Simulation summary

C atoms dispersed at random in the lattice interstices of Ru in P63/mmc (12.0 defects per 100 lattice sites) was studied in r2SCAN on PBEsol geometries, where its rough share of the projected density of states at the Fermi level (on Ru) equals 99 % and its rough share of the projected density of states at the Fermi level (on C) equals 1 %.
Within CCSD(T)//ωB97X-D3(BJ), the gas-phase dissociation SiMe(SiH3) → Si(SiH3) + CH3 (remark: not checked against measurements) is found to have a bond dissociation energy at 0 K of 3.02 eV.
the reaction cod* + O* → cyclo[CCH2CH2CHCHCH2CH2CH]* + OH* on Ir(111) (cod: 1,5-cyclooctadiene) was studied in rev-vdW-DF2 (remark: not checked against measurements), where its reaction energy (each species adsorbed separately) equals -0.17 eV.
Within G0W0@r2SCAN + r2SCAN relaxation energies, Ag_{i} in β-Ga2O3 (remark: a lower state may be missing; less sure for a partly filled d or f shell; the host's gap may be too narrow; not converged with the cell's size; not checked against measurements) is found to have a transition level above valence band (+2/+1) of 1.07 eV.
wurtzite Al0.75Sc0.25N with Ga on 8.33% of the cation sites ((0001) film at +2% biaxial strain, one quasi-random Al32Sc12Ga4N48 cell, lowest unconstrained path found for polarization reversal in 48 formula units) was studied in HSE06 on r2SCAN+rVV10 geometries, where its calculated band gap (at the transition state) equals 3.93 eV.
An O atom (bonded to 3 In and 2 Zn; 3.88 Å from the defect) at interstitial H (charge -1; as a hydroxyl; nearest metals In at 2.5 Å, In at 2.8 Å, In at 2.8 Å, In at 3.1 Å and In at 3.4 Å) in amorphous In-Zn mixed oxide with a molar In-to-Zn ratio of 2:1 was studied in LAK on r2SCAN geometries (remark: such values missed their lab check; a learned potential made the glass; metals trap two of the electrons, and in HSE06 such forms are almost never as stable as charge +1; includes a lasting rearrangement of the glass), where its quadrupole coupling C_Q of ¹⁷O equals -0.68 MHz.
SnCl4 adsorbed on hydrogen-terminated silicon (110) surface with one H atom on each topmost Si (supercell area 1.25 nm², p_gas = 10 Pa) was studied in transition-state theory on ωB97M-V//r2SCAN+rVV10 (remark: not checked against measurements), where its log10 of the equilibrium fractional coverage by the intact molecule, ignoring reactions (250 °C) equals -8.8.
Within r2SCAN-D4//ωB97X-D3(BJ), the gas-phase electron-impact dissociative ionization e + GeCl2(NH2)2 → GeCl(NH2)2⁺ + Cl + 2e (remark: not checked against measurements) is found to have a thermochemical threshold energy at 0 K of 10.97 eV.
gaseous OSiMe3 (name: trimethylsiloxyl radical) was studied in ωB97X-D3(BJ), where its zero-point energy equals 3.084 eV.
Within ωB97M-V//ωB97X-D3(BJ), the product complex of the gas-phase ligand exchange MoCp2Cl2 + AlH3 → MoHCp2Cl + AlH2Cl (singlet) (remark: not checked against measurements) is found to have an enthalpy at 298 K relative to the separated reactants of -238.3 kJ/mol.
The reaction O-H* + Ir(acac)3 → O-Ir(acac)2* + Hacac (Ir(acac)3 = tris(acetylacetonato)iridium) at a full inhibitor layer of (dimethylamino)trimethylsilane (bound by SiMe3(NMe2) + H* → SiC3H9* + C2H7N; 2.8 per nm²) on amorphous SiO2 surface bearing 4.1 OH groups per nm² (cell footprint 1.45 nm²) was studied in rev-vdW-DF2//r2SCAN+rVV10 (remark: not checked against measurements; from a constrained structure, not a true saddle; one patch of a glass that a learned potential made; the slab has a lower form), where its transition-state energy (relative to the separated reactants) equals 4.22 eV.
Y,Ti-codoped t-Hf0.5Zr0.5O2 (P42/nmc) with 12.5% Y and 6.25% Ti on the cation sublattice and 3.12% of O sites vacant for charge compensation (relaxed lattice parameters and positions (zero stress), one Hf13Zr13Y4Ti2O62 SQS, no configurational averaging) was studied in DFT-r2SCAN (remark: not checked against measurements; the tetragonal cell is distorted, and is tetragonal only on average), where its mean optical permittivity equals 4.78.
an isolated neutral Ti–Te atom pair (unrestricted formalism, lowest electronic state obtained) was studied in scalar-relativistic ωB97M-V (remark: unlike r2SCAN's), where its net number of unpaired spins (1.1 Å apart) equals 0.00, its net number of unpaired spins (1.3 Å apart) equals 2 and its net number of unpaired spins (1.4 Å apart) equals 2.
An O atom (bonded to 3 In and 1 Ga; 3.65 Å from the defect) at an O vacancy holding two H (charge +2; as one H on metal and a hydroxyl; the missing O was bonded to 3 In; nearest metals In at 2.1 Å, In at 2.5 Å, Zn at 2.8 Å, In at 2.9 Å and Zn at 3.4 Å) in amorphous mixed oxide of indium, gallium and zinc in the atomic proportions 4:2:3 was studied in HSE06 on r2SCAN geometries (remark: such values missed their lab check; a learned potential made the glass), where its quadrupole coupling C_Q of ¹⁷O equals 1.34 MHz.
An O atom (neighbours Zn at 1.86 Å (which has 3 O), In at 2.19 Å (5 O), In at 2.28 Å (5 O), In at 2.47 Å (6 O); 3.86 Å from the defect) at an O vacancy (charge 0; the missing O was bonded to 3 In and 1 Ga; nearest metals In at 1.5 Å, In at 1.9 Å, Ga at 2.4 Å, In at 2.8 Å and Zn at 3.2 Å) in amorphous mixed oxide of indium, gallium and zinc in the atomic proportions 2:1:1 was studied in r2SCAN ΔSCF (remark: not checked against measurements; a learned potential made the glass; includes a lasting rearrangement of the glass), where its core-level O 1s binding-energy shift (relative to its element's mean in the defect-free film) equals 0.32 eV.
subsurface B interstitial at the Si-terminated CoSi2(111) surface (B coverage of 2.0 atoms/nm², most favorable site at most 2.58 Å beneath the surface) was studied in rev-vdW-DF2 (remark: metastable, as a structure with a displaced host atom lies over 1 eV lower), where its height of B above the clean surface's top atoms equals -1.90 Å, its distance from B to the nearest Si equals 1.90 Å, its distance from B to the nearest Co equals 2.02 Å and its Bader charge of B equals -0.84 e.
Tetrakis(tert-butoxo)hafnium adsorbed on a full inhibitor layer of butylphosphonic acid (bound by BuPO3H2 → PC4H10O3* + ½ H2; 5.4 per nm²) on bare (110) face of tungsten (supercell area 1.48 nm², p_gas = 10 Pa) was studied in transition-state theory on r2SCAN+rVV10 (remark: not checked against measurements; with estimated vibrations), where its log10 of the equilibrium fractional coverage by the intact molecule, ignoring reactions (250 °C) equals -9.5.
Within HSE06 on r2SCAN+rVV10 geometries, the antipolar Pbca phase of Hf0.5Zr0.5O2 with 3.12% of the cations replaced by La, another 3.12% by Ga and 1.56% of the O atoms removed for charge compensation (relaxed lattice parameters and positions (zero stress), one Hf15Zr15LaGaO63 SQS, no configurational averaging) (remark: not checked against measurements) is found to have an energy relative to the polar Pca21 phase of -12.5 meV per formula unit.
Within ωB97M-V/C-PCM//B3LYP-D4, the wet-etch step in which aqueous F⁻ breaks the Ta-N bond of TaO(OH)2-NHTaO(OH)2 (a surface cluster model of surface-oxidized tantalum nitride) (plus 3 explicit H2O, etchant conc. 1 M, route beginning with attachment of the incoming group to the metal) (remark: this method missed its lab check; the change with temperature is unreliable; the metal has fewer neighbors than in many solids, so may react far more easily than its film; the metal may hold too few waters; ωB97M-V's barriers on metals are below measured ones; forms with a further bridge, which can be much lower, were left out) is found to have a log10 of the Eyring rate per bond in s⁻¹ (80 °C, 1 mol/L of etchant) of 4.7.
the reaction CH3C(CH3)NC* → CH3C(CH2)NC* + H* on Ni/Si-terminated NiSi(111) precovered with 13.0 Si per nm² (1.16 nm² cell) was studied in r2SCAN+rVV10//rev-vdW-DF2 (remark: not checked against measurements; the surface itself rearranges), where its reaction energy (each species adsorbed separately) equals -0.04 eV.
P_{Si} in Si2CN4 in Aea2 was studied in DFT-HSE06, where its distance from the P atom to its nearest neighbour, N (charge +1) equals 1.61 Å, its displacement of the P atom from the lattice site (charge +1) equals 0.03 Å, its distance from the P atom to its nearest neighbour, N (charge -1) equals 1.73 Å and its displacement of the P atom from the lattice site (charge -1) equals 0.47 Å.
Within DFT-r2SCAN, a Zn atom (bonded to 3 O and 1 H; to 4 O without the defect; 1.79 Å from the defect) at an O vacancy holding one H (charge +1; as H on metal; the missing O was bonded to 1 In, 1 Ga and 1 Zn; nearest metals Zn at 1.8 Å, Ga at 2.2 Å, In at 2.2 Å, Ga at 3.2 Å and Zn at 3.7 Å) in amorphous InGaZnO4 of low density (4.75 g/cm³) (remark: such values missed their lab check; a learned potential made the glass) is found to have a quadrupole coupling C_Q of ⁶⁷Zn of 25.5 MHz and a field-gradient asymmetry η of 0.18.
Within r2SCAN-D4//ωB97X-D3(BJ), the gas-phase dissociative ionization e⁻ + WF5(NEt2) → WF4(NEt2)⁺ + F + 2 e⁻ (remark: not checked against measurements) is found to have a thermochemical threshold energy at 0 K of 12.07 eV.
an additional rhodium atom in the amorphous InGaZnO4 matrix (charge: +2, configurational average over supercells) was studied in HSE06 on r2SCAN geometries (remark: not checked against measurements; a learned potential made the glass; charge or spin leaves the guest in some cells; an electronic state is unsure; a lower path may be missing), where its barrier to migrate 10 Å from its lowest site equals 2.96 eV.